First-principles data

r2SCAN meta-GGA run on akimotoite (MgSiO₃), +4.5% shear strain between [11-20] and [0001] finished: min. optical phonon freq. at Γ (imag. as negative) = 280.4 cm^-1
DFT (PBEsol) run on Pd8B3C in P422 finished: min. optical phonon freq. at Γ (imag. as negative) = -138.7 cm^-1
HSE06 hybrid DFT run on C15 Cr₂Ti, -0.5% uniaxial strain along [111] finished: min. optical phonon freq. at Γ (imag. as negative) = 243.2 cm^-1
PET-OMat-S (machine-learned potential) run on CuIr₂Ti in I4/mmm, #139 finished: min. optical phonon freq. at Γ (imag. as negative) = 110.8 cm^-1
PET-MAD-S 1.6 (machine-learned potential) run on ordered Mg₀.₂Zn₀.₈S in I-4m2, #119 finished: min. optical phonon freq. at Γ (imag. as negative) = 64.71 cm^-1
rev-vdW-DF2 run on IrLa₂ in P-3m1, #164 finished: min. optical phonon freq. at Γ (imag. as negative) = 81.77 cm^-1
r2SCAN meta-GGA run on Ga₆InN₇ in R3m, #160 finished: min. optical phonon freq. at Γ (imag. as negative) = 55.61 cm^-1, lattice thermal conductivity at 300 K, averaged over x, y and z = 86.81 W/m·K, κL perpendicular to c at 300 K = 105.2 W/m·K, c-axis lattice thermal conductivity at 300 K = 50.03 W/m·K, orientation-averaged phonon thermal conductivity at 300 K for isotopically pure material = 102.9 W/m·K
PET-OMAD-S (machine-learned potential) run on InZnAsS in R3m, #160 finished: min. optical phonon freq. at Γ (imag. as negative) = 48.77 cm^-1
rVV10 run on CS14 in R-3m, at 4.5 GPa finished: min. optical phonon freq. at Γ (imag. as negative) = 38.42 cm^-1
HSE06 hybrid DFT run on Au₃Zn in Pm-3m, #221 finished: min. optical phonon freq. at Γ (imag. as negative) = 67.60 cm^-1
r2SCAN meta-GGA run on ordered Mg₀.₅Zn₀.₅S in P3m1, #156 finished: min. optical phonon freq. at Γ (imag. as negative) = 79.55 cm^-1, lattice thermal conductivity at 300 K, averaged over x, y and z = 17.38 W/m·K, κL perpendicular to c at 300 K = 18.54 W/m·K, c-axis lattice thermal conductivity at 300 K = 15.07 W/m·K, orientation-averaged phonon thermal conductivity at 300 K for isotopically pure material = 18.16 W/m·K
r2SCAN+D3(BJ) run on Al4SeS3 in Cm finished: min. optical phonon freq. at Γ (imag. as negative) = 75.23 cm^-1